triclinic AlCrLiO7V (space group P1) was studied in r2SCAN+U, where its calculated band gap equals 0.89 eV. Within PBE, Ti6RhIr (space group P2/m) (no spin) is found to have a calculated band gap of 0.00 eV. monoclinic PbRbS2Tl (space group P2_1/m) was studied in HSE06, where its calculated band gap equals 1.43 eV. Within HSE06, rhombohedral Br2Pd (space group R-3m) is found to have a calculated band gap of 1.73 eV. Within HSE06, SrZnSbH (space group Pmn21) is found to have a calculated band gap of 1.70 eV. Within HSE06, tetragonal AgBr6Cs2Te (space group I4/mmm) is found to have a calculated band gap of 0.00 eV. orthorhombic Pt4RbSb2 (space group Cmmm) was studied in r2SCAN, where its calculated band gap equals 0.00 eV. Within HSE06, monoclinic N6Na3O2Sc (space group C2/m) is found to have a calculated band gap of 4.83 eV.